Simulation summary

Cs12Cu5V6O24 (C2/m) was studied in r2SCAN+U, where its density equals 4.11 g/cm³ and its energy above competing phases equals 34 meV/atom.
The (20-21) surface plane of BaPd (P63/mmc) was studied in DFT (r2SCAN), where its surface energy equals 0.65 J/m2.